Calculated properties

r²SCAN+rVV10 run on C24H38N4NiO4P2S4 (space group P-1) finished: volume = 10 Å^3/atom
r²SCAN+rVV10 run on strontium tin nitride (Sr2Sn2N) (space group P21/m) finished: shear elastic modulus = 22.5 GPa, Young's modulus of elasticity = 57.8 GPa, Poisson's ratio ν = 0.29, crystal density = 5.20 g/cm3, bulk modulus (K) = 43.8 GPa, universal anisotropy = 1.1